{"compound": "In-Ga-Zn oxide (amorphous, 1:1:2 metal atomic ratio)", "system": "metal with the most spin at an O vacancy (charge +1)", "method": "LAK on r2SCAN geometries", "remark": "not checked against measurements; a learned potential made the glass; the isotropic part lacks core polarization; such forms are almost never the stable ones; some sites may ionize in a larger cell; some sites aren't minima in HSE06", "isotropic ⁶⁹Ga hyperfine coupling (mean over 17 sites where that is Ga) [MHz]": 1364, "isotropic ⁶⁹Ga hyperfine coupling (lowest of 17 sites where that is Ga) [MHz]": 760, "isotropic ⁶⁹Ga hyperfine coupling (highest of 17 sites where that is Ga) [MHz]": 2077, "scatter (1σ) of the isotropic ⁶⁹Ga hyperfine coupling (over 17 sites where that is Ga) [MHz]": 417}
{"compound": "amorphous In-Ga-Zn oxide (In:Ga:Zn = 2:1:1)", "system": "Ga atom (neighbours O at 1.83, 1.84 and 1.88 Å; nearest metal Zn at 2.89 Å; 1.74 Å from the defect) at an O vacancy (charge +1; the missing O was bonded to 1 In, 1 Ga and 1 Zn; nearest metals Ga at 1.7 Å, In at 1.9 Å, Zn at 2.0 Å, Ga at 3.2 Å and Zn at 3.5 Å)", "method": "r2SCAN", "remark": "not checked against measurements; a learned potential made the glass; this method's Ga and In couplings were 30 to 70% too small in two measured radicals; the isotropic part lacks core polarization; this form is never the stable one in HSE06", "⁶⁹Ga isotropic hyperfine coupling constant [MHz]": 747, "⁶⁹Ga principal HFCC (smallest in magnitude) [MHz]": 706, "intermediate-magnitude ⁶⁹Ga A-tensor principal component [MHz]": 708, "⁶⁹Ga hyperfine coupling A_zz (largest-magnitude principal value) [MHz]": 828}
{"compound": "Ga2O3 in the amorphous state", "system": "Ga atom (neighbours O at 1.84, 1.85, 1.89 and 1.99 Å; nearest metal Ga at 2.69 Å; 2.05 Å from the defect) at an O vacancy holding one H (charge 0; as H on metal; the missing O was bonded to 3 Ga; nearest metals Ga at 1.8 Å, Ga at 2.0 Å, Ga at 2.1 Å, Ga at 3.2 Å and Ga at 3.4 Å)", "method": "r2SCAN", "remark": "not checked against measurements; a learned potential made the glass; this method's Ga and In couplings were 30 to 70% too small in two measured radicals; the isotropic part lacks core polarization; this form is never the stable one in HSE06", "⁶⁹Ga isotropic hyperfine coupling constant [MHz]": 508, "⁶⁹Ga principal HFCC (smallest in magnitude) [MHz]": 478, "intermediate-magnitude ⁶⁹Ga A-tensor principal component [MHz]": 486, "⁶⁹Ga hyperfine coupling A_zz (largest-magnitude principal value) [MHz]": 561}
{"compound": "Ga-Zn-O in the amorphous phase (Ga:Zn at. ratio 1:1)", "system": "Ga atom (neighbours O at 1.80, 1.83, 1.91 and 1.96 Å; nearest metal Zn at 2.83 Å; 3.11 Å from the defect) at an O vacancy (charge +1; the missing O was bonded to 1 Ga and 3 Zn; nearest metals Zn at 1.6 Å, Zn at 1.7 Å, Zn at 2.4 Å, Ga at 3.1 Å and Ga at 3.3 Å)", "method": "LAK on r2SCAN geometries", "remark": "not checked against measurements; a learned potential made the glass; the isotropic part lacks core polarization; this form is never the stable one in HSE06", "⁶⁹Ga isotropic hyperfine coupling constant [MHz]": 36.5, "⁶⁹Ga principal HFCC (smallest in magnitude) [MHz]": 35.7, "intermediate-magnitude ⁶⁹Ga A-tensor principal component [MHz]": 35.9, "⁶⁹Ga hyperfine coupling A_zz (largest-magnitude principal value) [MHz]": 37.8}